Calculated properties

compound & symmetry & system & method & result \\
\hline
BiSbTe$_{2}$S & R3m, rhombohedral & - & r2SCAN+rVV10 & maximum directional lattice thermal conductivity at 300 K from the Boltzmann transport equation with r2SCAN 1.95 W/mK \\
Cu$_{2}$BaGeS$_{4}$ & P3$_{1}$21, trigonal & - & r²SCAN & maximum directional lattice thermal conductivity at 300 K from the Boltzmann transport equation with r2SCAN 1.84 W/mK \\
clinopyroxene MgGeO$_{3}$ & - & - & r²SCAN & maximum directional lattice thermal conductivity at 300 K from the Boltzmann transport equation with r2SCAN 18.05 W/mK \\
ordered CuIn$_{0.5}$Ga$_{0.5}$Te$_{2}$ & I-4, tetragonal & - & r2SCAN+rVV10 & maximum directional lattice thermal conductivity at 300 K from the Boltzmann transport equation with r2SCAN 8.69 W/mK \\
ordered Y$_{2}$Te$_{0.5}$S$_{2.5}$ & C2/m, monoclinic & - & r²SCAN & maximum directional lattice thermal conductivity at 300 K from the Boltzmann transport equation with r2SCAN 6.11 W/mK \\
ordered Mg$_{0.2}$Zn$_{0.8}$S & P3m1, trigonal & - & r²SCAN & maximum directional lattice thermal conductivity at 300 K from the Boltzmann transport equation with r2SCAN 22.89 W/mK; increase in κ$_{L}$ from natural abundance to isotopically pure at 300 K in r2SCAN 5.0 % \\
Cd2SeS & R3m & temperature: 300 & r²SCAN & maximum directional lattice thermal conductivity at 300 K from the Boltzmann transport equation with r2SCAN 7.67 W/mK; directionally averaged lattice thermal conductivity κ$_{l}$ at 300 K for a monoisotopic composition (Peierls–Boltzmann equation, r2SCAN) 7.85 W/mK; four-phonon scattering fraction for heat-carrying modes at 300 K from the Boltzmann transport equation with r2SCAN 37.8 %; phonon mean free path at 50% cumulative lattice thermal conductivity at 300 K (BTE, r2SCAN) 167.3 nm; BTE-calculated LTC along the a axis at 300 K using r2SCAN 7.67 W/mK; lattice thermal conductivity along the b axis at 300 K (BTE, r2SCAN) 7.67 W/mK \\
AlScCO & R-3m, rhombohedral & - & r²SCAN & maximum directional lattice thermal conductivity at 300 K from the Boltzmann transport equation with r2SCAN 17.59 W/mK \\
ordered MgTe$_{0.5}$S$_{0.5}$ & I-42d, tetragonal & - & r2SCAN+rVV10 & maximum directional lattice thermal conductivity at 300 K from the Boltzmann transport equation with r2SCAN 8.57 W/mK; increase in lattice thermal conductivity on isotopic purification at 300 K (dispersion-corrected r2SCAN) 3.9 % \\
ordered CdSn$_{0.5}$Si$_{0.5}$As$_{2}$ & I-4, tetragonal & - & r2SCAN+rVV10 & maximum directional lattice thermal conductivity at 300 K from the Boltzmann transport equation with r2SCAN 6.13 W/mK \\
Cd$_{3}$Se$_{2}$S & Cmc2$_{1}$, orthorhombic & - & r2SCAN+rVV10 & maximum directional lattice thermal conductivity at 300 K from the Boltzmann transport equation with r2SCAN 4.81 W/mK \\
PtO$_{2}$ & P6$_{3}$mc, hexagonal & - & r2SCAN+rVV10 & maximum directional lattice thermal conductivity at 300 K from the Boltzmann transport equation with r2SCAN 443.13 W/mK \\